DFT results

Compound  Symmetry  Case  Functional  Remark  Result
cubic cobalt aluminide (CoAl)  Pm3̄m  compression ∥ [111], all other σ_ij = 0  r2SCAN meta-GGA  past the first instability in r2SCAN  compressive Cauchy stress at a compressive strain of 18% 152.9 GPa; compressive Cauchy stress at a compressive strain of 20% 184.4 GPa; compressive Cauchy stress at a compressive strain of 22% 220.0 GPa; compressive Cauchy stress at a compressive strain of 24% 258.9 GPa; compressive Cauchy stress at a compressive strain of 26% 302.3 GPa; compressive Cauchy stress at a compressive strain of 28% 352.8 GPa
rhombohedral lithium niobate (LiNbO₃)  R3c  LiNbO₃-type phase, compressed in the [0001] direction under uniaxial stress conditions  r2SCAN meta-GGA  past the first instability in r2SCAN  compressive Cauchy stress at a compressive strain of 16% 34.2 GPa
cubic silicon carbide (SiC)  F4̄3m  compression ∥ [111], all other σ_ij = 0  r2SCAN meta-GGA  -  compressive Cauchy stress at a compressive strain of 12% 79.6 GPa; compressive Cauchy stress at a compressive strain of 14% 93.5 GPa; compressive Cauchy stress at a compressive strain of 16% 106.1 GPa; compressive Cauchy stress at a compressive strain of 18% 117.3 GPa; compressive Cauchy stress at a compressive strain of 20% 127.0 GPa; compressive Cauchy stress at a compressive strain of 22% 134.2 GPa